DFT results

r2SCAN+rVV10 run on Rh/α-Al2O3(0001) (single adatom, clean surface) finished: distance to the nearest O atom (at its lowest site) = 2.11 Å, height above the clean surface's outermost atom (at its lowest site) = 1.67 Å, Bader charge (at its lowest site) = -0.06 e, magnitude of its Hirshfeld spin moment (at its lowest site) = 1.07 μB
r2SCAN+rVV10 run on single Pt atom adsorbed on TiN(111) with a complete O overlayer at the bulk-continuation N sites (remark: an idealized termination) finished: distance to the nearest O atom (at the easiest hop's saddle) = 1.91 Å, height above the clean surface's outermost atom (at the easiest hop's saddle) = 1.54 Å, Bader charge (at the easiest hop's saddle) = 0.18 e, magnitude of its Hirshfeld spin moment (at the easiest hop's saddle) = 0.00 μB